Computed values

DFT-PBE gives a (100) film of Mn2AlSb (about 10 Å thick (on the ordered crystal's own axes), with Pb for the outermost Sb) an electronic DOS in a window of about ±0.2 eV centered on the Fermi energy of 0.793 states/eV per atom, a spin polarisation in the vicinity of the Fermi level of -45.68 % and a maximum spin magnetic moment on a single atom of 3.336 μB.
DFT (r2SCAN) predicts that the (100) facet of LiFeAs (P4/nmm) (film thickness 3.8 Å) has a calculated E_gap of 0.0 eV.